DFT results

alpha-NaVO3 by r²SCAN => electronic permittivity 3.17, ionic permittivity 3.44, refractive index 1.78, birefringence 0.211, reflectance below the gap 0.079, electronic polarisability 6.93 Å³ per formula unit [measured: NaVO3 (β, metamunirite, Pnma): refractive index = 1.78 (at 589 nm, least principal value)]
orthorhombic PbSc2S4 (space group Pnma) by HSE => electronic permittivity 7.89, refractive index 2.81, birefringence 0.016, reflectance below the gap 0.226, electronic polarisability 25.3 Å³ per formula unit